{"compound": "Hg4SSe2Te", "space_group": "#121", "method": "PBEsol", "volume [Å3/atom]": 29.2}
{"compound": "zinc blende SiGe", "method": "MS2", "volume [Å3/atom]": 21.4}
{"compound": "Ti6WMoC4", "space_group": "#160", "method": "LDA", "volume [Å3/atom]": 12.3}
{"compound": "BeHg5Se4Te2", "space_group": "#156", "method": "HISS", "volume [Å3/atom]": 28.8}